Calculated properties

| Compound | Space group | System | Method | Remark | Result |
|---|---|---|---|---|---|
| orthorhombic Ag2In | Pnma, No. 62 | neutral interstitial C atom, 24-atom cell | rev-vdW-DF2 | - | electronic density of states near the Fermi level (within about 0.4 eV) 0.281 states/eV per atom |
| orthorhombic WInO4 | Cmmm, No. 65 | - | HSEsol | - | electronic density of states near the Fermi level (within about 0.2 eV) 0.105 states/eV per atom |
| InGa3Al2As6 | C2 | - | HSE06 | - | calculated VBM–CBM gap 1.59 eV |
| trigonal Ca3ZnAl3Sn2 | P31m, No. 157 | neutral Zn self-interstitial, 27-atom cell, from the pure elements | r2SCAN | doubtful: it includes the strain energy of another functional's geometry | formation energy E_f 1.71 eV |
| HfZr3Ta2N6 | Cm | - | optPBE-vdW | - | electronic density of states near the Fermi level (within about 0.4 eV) 0.347 states/eV per atom |
| ScIrAl2 | Cmcm | (001) surface, 7.0 Å film | SevenNet-0 (machine-learned potential) | - | surface energy 1.30 J m⁻² |
| rhombohedral BaRa2Al3Si3H3 | R3, No. 146 | - | SCAN | - | me* 0.31 m_0 |
| orthorhombic SrMoO4 | Cmcm, No. 63 | (100) surface plane, 3.8 Å film | r2SCAN | - | surface energy 0.34 J m⁻² |
| tetragonal AgAlSiSe4 | I-4, No. 82 | - | HSE06 | - | calculated VBM–CBM gap 2.91 eV |
| tetragonal Nb2WCo9 | P4/mmm, No. 123 | neutral W monovacancy, 48-atom cell | rVV10 | doubtful: the average over energy may be far from the value at the Fermi level itself, and can even change the other way | electronic density of states near the Fermi level (within about 0.4 eV) 1.183 states/eV per atom |
| Nb2WSi2 | P4/mbm | - | LDA | doubtful: it includes the strain energy of another functional's geometry | enthalpy of formation -0.54 eV atom⁻¹ |
| hexagonal PbO | P63mc, No. 186 | nanosheet, 4 layers | rVV10 | - | me* 0.62 m_0 |